formula & space group & case & method & remark & result \\
\hline
decomposition of SiI$_2$OC(CH$_3$)(CHC(CH$_3$)(O))* into SiIOC(CH$_3$)(CHC(CH$_3$)(O))* and I* on the Ni/Si termination of NiSi(010) (b < a < c axis convention) & - & - & optB88-vdW//rev-vdW-DF2 & not checked against measurements & reaction energy with each species adsorbed separately -0.68 eV \\
hydroxylated α-Al$_2$O$_3$(1$\bar{1}$02) (4.1 terminal OH/nm², 4.1 bridging OH/nm²) & - & band of the Al-O stretch of O bonded to three Al and Hf (mixed with the Al-O stretch of OH bonded to Al; one mode per cell) at the reacting site after the step O-H* + HfCl4 → O-HfCl3* + HCl, 1.2 nm² cell & PBEsol & not checked against measurements; the product may have lower forms; less sure, as it couples to atoms that were held & absolute IR intensity A per cell (E-field perpendicular to the surface) 20 km/mol \\
the gas-phase protolysis Al(CH3)2Cl + PH3 → Al(CH3)2(PH2) + HCl & - & - & transition-state theory with Eckart tunneling on CCSD(T)//ωB97X-D3(BJ) & the same calculation in ωB97M-V missed its lab check on rates & base-10 logarithm of the limiting high-pressure rate constant k$_∞$ in cm³ molecule⁻¹ s⁻¹ at 100 °C -29.8; base-10 logarithm of the limiting high-pressure rate constant k$_∞$ in cm³ molecule⁻¹ s⁻¹ at 200 °C -26.3; base-10 logarithm of the limiting high-pressure rate constant k$_∞$ in cm³ molecule⁻¹ s⁻¹ at 300 °C -24.0; base-10 logarithm of the limiting high-pressure rate constant k$_∞$ in cm³ molecule⁻¹ s⁻¹ at 400 °C -22.3 \\
BPSG dielectric containing three boron and two phosphorus atoms per 14 silicon atoms (represented by Si$_{28}$B$_6$P$_4$O$_{75}$) & - & reaction P=O + HCl → P(Cl)-OH of one molecule with one P=O bond, at one 1.45 Å bond picked for a low transition state, with the attacked P bonded to 4 O, and the double bond's O to 1 P & r2SCAN+rVV10 & the glass is a bond-switching model & ZPE correction to the energy of the reactant complex (relative to the isolated molecule and pristine glass) 0.06 eV; ΔE$_{ZPE}$ for the reaction (starting from the free gas and the empty glass) 0.16 eV \\
elementary step CF$_3$C(O)CC(CF$_3$)O* → CF$_2$C(O)CC(CF$_3$)O* + F* on the Al/Cu-terminated η2-CuAl(001) surface, with cell axes ordered b < c < a & - & - & harmonic transition-state theory on rev-vdW-DF2 & this method missed its lab check on barriers & log10(k$_f$/s⁻¹) at 200 °C 10.7; log10(k$_f$/s⁻¹) at 300 °C 11.0; log10(k$_f$/s⁻¹) at 400 °C 11.3; log10 of the reverse rate coefficient in s⁻¹ per surface site at 300 °C, for unit coverages of the reacting species -6.4 \\
rhombohedral LaAlO$_3$ & - & point defect H$_{\mathrm{i}}$, net spin 1 μB at charge 0 and 0 μB at charge -1 & r2SCAN + one-dimensional multiphonon theory with HSE06 coupling & one charge is never the lowest (negative U); one vibration describes it poorly; such values missed their lab check badly, and real capture can be far faster & electron capture cross section by direct multiphonon emission at 300 K for the defect in charge state 0 1.4e-14 cm² \\
BN & #216 & substitutional vanadium impurity at the B site, charge +1, spin 1/2, about D2d symmetry, nucleus: B with 4 N at 1.55 to 1.56 Å, 5.13 Å from the atom with the most spin, mean of 8 alike & r2SCAN on HSE06 geometries & in a test radical the isotropic part was over 25% off the all-electron value & a$_{iso}$(¹¹B) 0.45 MHz; A$_{dip}$(¹¹B) (A∥ = A$_{iso}$ + 2A_dip) 0.17 MHz \\
α-cristobalite SiO2(101) with 4.9 single silanols per nm² & - & reaction O-H* + Co(acac)3 → O-Co(acac)2* + Hacac (first ligand exchange), 1.63 nm² cell & ωB97M-V//r2SCAN+rVV10 & r2SCAN+rVV10 missed its lab check on barriers; the saddle may be that of another motion & overall reaction barrier, maximum energy rise from any state to a subsequent state, including product desorption 1.88 eV \\
interstitial H near the interface of ZrO2/SiO2 on Si(001) & - & 2.4 Å into the amorphous ZrO2 from interface 2, the first interface of SiO2 with ZrO2, bonded to 1 O at charge +1, bonded to 2 Zr at charge -1 & HSE06 & one site in one model; a metastable level; the H stays a proton, with its electrons on the stack's own atoms; this method missed its lab check; includes rebonding & ΔQ = (Σ m$_i$ ΔR_i²)^½ between charge states 0 and -1 14.8 amu^½ Å \\
w-AlN & - & nearest-neighbor N$_{\mathrm{i}}$–Zr$_{\mathrm{Al}}$ pair, in its lowest form at each charge & r2SCAN & not checked against measurements & relaxation volume ΔV$_{rel}$ of the -2 charge state, Fermi energy at the valence band edge 17.9 Å³; charge-state -2 relaxation volume, Fermi level pinned to the conduction band edge 4.4 Å³; slope of defect formation energy vs. (001) biaxial tensile strain, charge state -2, Fermi level at VBM -677 meV/%; strain derivative of the defect formation energy for uniaxial stress along [100] (tensile strain positive), charge state -2, E$_F$ at the VBM, minimum over defect orientations -268 meV/%; formation energy change per unit tensile strain under [100] uniaxial stress, highest value over orientations, q = -2, E$_F$ at the valence band maximum -189 meV/% \\
hafnon (HfSiO$_4$) & - & nearest-neighbor V$_{\mathrm{O}}$–Si$_{\mathrm{Hf}}$ pair, charge -2, C1 symmetry & PBEsol at r2SCAN's lattice & - & ⟨d(Si–O)⟩ over 2 O neighbors of the defect Si 1.951 Å \\
monoclinic ZrO$_2$ & #14 & nearest-neighbor H$_{\mathrm{i}}$–La$_{\mathrm{Zr}}$ pair, charge +1, spin 1/2, about C1 symmetry, nucleus: Zr with 7 O at 2.03 to 2.32 Å, 3.95 Å from the atom with the most spin & r2SCAN on HSE06 geometries & a lower, rearranged state exists; the isotropic part is numerically unsure by about 3 MHz; the isotropic part lacks core polarization; in a test radical the isotropic part was over 25% off the all-electron value & ⁹¹Zr Fermi contact term A$_{iso}$ -5.74 MHz \\
C-type Y$_2$O$_3$ & - & nearest-neighbor Si$_{\mathrm{Y}}$–Al$_{\mathrm{Y}}$ pair, charge 0, spin 1/2, on the Y site with 6 O at a mean 2.28 Å and the Y site with 6 O at a mean 2.28 Å, about C1 symmetry, nucleus: O with 4 Y at 2.22 to 2.30 Å, 4.18 Å from the atom with the most spin & HSE06 & this charge is never the stable one & principal component of A(¹⁷O) with the smallest absolute value -11.7 MHz; ¹⁷O principal hyperfine coupling constant (middle by magnitude) -12.1 MHz; ¹⁷O HFC principal value A$_{ii}$ (greatest in magnitude) -19.8 MHz; core contribution to the ¹⁷O Fermi contact term 1.57 MHz \\
reaction Co(EtCp)2(g) + 28 N2O(g) → Co(s) + 14 CO2(g) + 9 H2(g) + 28 N2(g) & - & - & ωB97M(2) with measured sublimation enthalpies & the same calculation in ωB97M-V missed its lab check & ΔH(298 K) of reaction -81.37 eV \\
gaseous Sn(C12H20P)2 (C12H20P has SMILES CC(C)(C)c1ccc(C(C)(C)C)[p-]1) & - & from the crystal with space group P21/c, 8 formula units per primitive cell, an ordered model of a disordered crystal & rev-vdW-DF2 & - & total dipole moment 1.77 D; mean Sn-P bond length 2.808 Å \\
In-Ga-Zn oxide (amorphous, 3:1:1 metal atomic ratio) & - & Ga atom (bonded to 4 O; 3.82 Å from the defect) at an O vacancy (charge 0; the missing O was bonded to 3 In; nearest metals In at 1.7 Å, In at 1.9 Å, In at 2.0 Å, In at 3.6 Å and Zn at 3.7 Å) & HSE06 on r2SCAN geometries & such values missed their lab check; a learned potential made the glass & ⁷¹Ga quadrupolar coupling constant C_Q 22.0 MHz \\